Simulation summary

Cs3Bi2PuS6 (C2/m)
functional: r²SCAN+rVV10
electron band mass: 13.00 mₑ